DFT results

Within LAK on r2SCAN geometries, an O atom (bonded to 1 In, 1 Ga and 2 Zn; 3.12 Å from the defect) at an O vacancy holding one H (charge +1; as H on metal; the missing O was bonded to 3 In; nearest metals In at 2.0 Å, In at 2.1 Å, In at 2.3 Å, Zn at 3.1 Å and In at 3.1 Å) in InGaZnO₄ (amorphous) (remark: such values missed their lab check; a learned potential made the glass) is found to have a ¹⁷O QCC (C_Q) of 2.12 MHz.